Within r2SCAN+U, dititanium trioxide (Ti2O3) (space group C2/m) is found to have a splitting between the top valence band and the next same-spin band of 0.00 eV.

Fe2RhCl8 (space group Cm) was studied in r2SCAN+U+rVV10, where its splitting between the top valence band and the next same-spin band equals 0.44 eV.

CePr2Rb3S6 (space group C2/m) was studied in r2SCAN+rVV10, where its splitting between the top valence band and the next same-spin band equals 1.96 eV and its depth of the opposite-spin valence-band top below the VBM equals 1.94 eV.

Na2MnRh2S6 (space group C2/m) was studied in r2SCAN, where its splitting between the top valence band and the next same-spin band equals 0.06 eV.

Within r2SCAN+U, manganese(II) chromite (MnCr2O4) (space group Pnma) is found to have a splitting between the top valence band and the next same-spin band of 0.00 eV.

Within r2SCAN, ordered Rb0.5Li0.5OsO4 (space group C2/m) is found to have a splitting between the top valence band and the next same-spin band of 0.00 eV.

CoNa6S4 (space group P63mc) was studied in r2SCAN, where its splitting between the top valence band and the next same-spin band equals 0.00 eV.

Within r2SCAN+rVV10, C12H12N8NiO (space group P-1) is found to have a splitting between the top valence band and the next same-spin band of 0.11 eV and a depth of the opposite-spin valence-band top below the VBM of 0.01 eV.

Cu2UO2(PO4)2 (space group C2/m) was studied in r2SCAN, where its splitting between the top valence band and the next same-spin band equals 0.00 eV.

In3MnNa3S8 (space group R-3m) was studied in r2SCAN, where its splitting between the top valence band and the next same-spin band equals 0.00 eV.

Within r2SCAN+U+rVV10, Cl9Mn2PdTl3 (space group P-3m1) is found to have a splitting between the top valence band and the next same-spin band of 0.00 eV.

Within r2SCAN, LiRu3O8 (space group P21/c) is found to have a splitting between the top valence band and the next same-spin band of 0.00 eV.

Within r2SCAN, Ca3Cl4EuF4 (space group P4mm) is found to have a splitting between the top valence band and the next same-spin band of 0.00 eV.

Within r2SCAN+U, AgCoF5 (space group C2/m) is found to have a splitting between the top valence band and the next same-spin band of 0.45 eV.

Br8Fe2Tc (space group C2/m) was studied in r2SCAN+U+rVV10, where its splitting between the top valence band and the next same-spin band equals 0.10 eV.

Cs2F10H4V (space group P21/c) was studied in r2SCAN+U, where its splitting between the top valence band and the next same-spin band equals 0.00 eV and its depth of the opposite-spin valence-band top below the VBM equals 2.52 eV.

C32H26CoF6N2O6 (space group P-1) was studied in r2SCAN+rVV10, where its splitting between the top valence band and the next same-spin band equals 0.26 eV and its depth of the opposite-spin valence-band top below the VBM equals 0.36 eV.

Br4FeH (space group Cc) was studied in r2SCAN+U+rVV10, where its splitting between the top valence band and the next same-spin band equals 0.01 eV.

Within r2SCAN+rVV10, C15H17CuN5O (space group P21) is found to have a splitting between the top valence band and the next same-spin band of 0.00 eV and a depth of the opposite-spin valence-band top below the VBM of 0.47 eV.

Cl6Li2NaPu (space group R3) was studied in r2SCAN, where its splitting between the top valence band and the next same-spin band equals 0.22 eV and its depth of the opposite-spin valence-band top below the VBM equals 2.40 eV.

AgCl6K2V (space group C2/m) was studied in r2SCAN+U+rVV10, where its splitting between the top valence band and the next same-spin band equals 0.00 eV.

Na2CdUTe4 (space group P2/m) was studied in r2SCAN+rVV10, where its splitting between the top valence band and the next same-spin band equals 0.00 eV.

Ba2Fe2O6Sr (space group I4/mmm) was studied in r2SCAN+U, where its splitting between the top valence band and the next same-spin band equals 0.00 eV.

Within r2SCAN+U+rVV10, K2VBr4F2 (space group I4/mmm) is found to have a splitting between the top valence band and the next same-spin band of 0.26 eV.

Within r2SCAN+U, BiCoO6RuSr (space group Pc) is found to have a splitting between the top valence band and the next same-spin band of 0.11 eV.

Cl6CsK2Pu (space group R3) was studied in r2SCAN+rVV10, where its splitting between the top valence band and the next same-spin band equals 0.22 eV and its depth of the opposite-spin valence-band top below the VBM equals 2.57 eV.

Ba2LaO6Pu (space group P21/c) was studied in r2SCAN, where its splitting between the top valence band and the next same-spin band equals 0.00 eV.

Ag2Na2NpS4 (space group C2/m) was studied in r2SCAN, where its splitting between the top valence band and the next same-spin band equals 0.19 eV.

Within r2SCAN, double perovskite Ba2O6OsSc is found to have a splitting between the top valence band and the next same-spin band of 0.37 eV.

Within r2SCAN, La2O7Tc2 (space group Fd-3m) is found to have a splitting between the top valence band and the next same-spin band of 0.00 eV.

AcCs2O6Pu (space group Fm-3m) was studied in r2SCAN, where its splitting between the top valence band and the next same-spin band equals 0.00 eV.

Fe3Mg2Mo5O30Sr10 (space group P-1) was studied in r2SCAN+U, where its splitting between the top valence band and the next same-spin band equals 0.32 eV.